Calculated properties

formula, theory, remark, result
Cmcm Hf3AlN(001) on Fddd SrN6(001), r²SCAN+rVV10, this method failed a lab check: work of separation, work of separation 2.62 J/m²
WN(0001) [P-6m2] contact on RbNdO2(0001) [R-3m], r²SCAN+rVV10 with HSE06 band edges, this method failed a lab check: a barrier's change between two metals on one substrate; 4f levels left out, electron barrier 4.08 eV; hole barrier 0.71 eV
1L-SnO/Ti(10-10) interface, r²SCAN+rVV10, the sheet didn't stay whole, unrelaxed work of separation 5.409 J/m²; spacing 1.734 Å; work function of the contact 4.042 eV; change of vacuum level on adding the sheet -0.056 eV
ThN(100) [Fm-3m] contact on MgAl2O4(100) [Fd-3m], r²SCAN+rVV10 with HSE06 band edges, this method failed a lab check: a barrier's change between two metals on one substrate, electron barrier 1.23 eV; hole barrier 6.04 eV